Calculated properties

Cu in fcc Al at the Σ = 11 symmetric tilt boundary, GB plane (113), rotation axis [1-10], substitutional at an Al site 1.3 Å from the GB plane, one solute per 0.93 nm² by r2SCAN (remark: this method missed its lab check) → segregation energy ΔE_seg from a bulk Al substitutional site (negative if bound) -0.05 eV